Y8Cl7F, sheet / DFT (PBE) (remark: doubtful) / D(E) averaged from about 0.4 eV below to about 0.4 eV above EF 1.077 states/eV per atom
Zn3GeO4 [R3m], neutral Li interstitial, 32-atom cell / rev-vdW-DF2 (remark: doubtful: the cells may differ in a second way, such as a distortion that only some of them made, so their differences needn't come from the stated change) / largest atomic shift in the host crystal 1.377 Å
Sr2FeH6 [Fm-3m], V_Fe⁰, simulation box of 36 atoms / r²SCAN+rVV10 / net spin magnetic moment per cell 2 μB / largest local magnetic moment (spin contribution) 0.773 μB
Li2Si2O5 [Ccc2], neutral O interstitial, 36-atom cell / DFT (PBEsol) / largest atomic shift in the host crystal 0.666 Å
YPS, (110) film, ~11 Å thick, outermost O replaced by Se / HSE06@PBE / theoretical smallest direct gap 5.266 eV
MgAlB4 [Immm], (100) surface plane, 6.1 Å thick layer / DFT (r2SCAN) / theoretical bandgap energy 0.00 eV [measured: bulk MgAlB4 (phase not stated): band gap 0 eV (a metal, no gap)]
Si7C [P-43m], N_Si (next to 1 C), 1 in every 28 substituted / DFT (PBE) (remark: doubtful: it includes the strain energy of another functional's geometry) / ΔE_sub -1.00 eV
Zn3Tl3AlGa2O12 [Cm] / DFT (PBE) / calculated density 7.345 g cm⁻³ / average distance from each atom to its closest neighbor 1.998 Å / a-axis length 5.900 Å / unit-cell edge length b 10.22 Å / c-axis lattice parameter 8.974 Å / cell angle beta (conventional cell) 102.7 °
ordered AlIn0.5Ga0.5O3 [P-3m1] / DFT (PBE) / a-axis length 3.191 Å / c-axis lattice parameter 11.96 Å
Ga2AlInO6 [R3] / DFT (PBE) / theoretical maximum gap around the Fermi energy 2.361 eV / theoretical E_gap (HOMO-LUMO) 2.361 eV
LaRu2P2 [I4/mmm], (101) surface plane, 11.3 Å thick layer / DFT (r2SCAN) (remark: doubtful: it includes the strain energy of another functional's geometry) / γ_surf 1.56 J m-2
GaAl2As3 [Imm2] / DFT (PBEsol) / a-axis length 4.024 Å / unit-cell edge length b 12.06 Å / c-axis lattice parameter 5.683 Å